With r2SCAN meta-GGA, we obtain for Na5TeO6 (space group C2/m) an atomic volume of 12 Å³/atom.